Simulation summary

Crystal  Symmetry  Method  Theoretical density [g cm⁻³]  Energy relative to competing phases [meV/atom]
NbS$_2$ICl  P$\bar{1}$  optB86b-vdW  4.25  6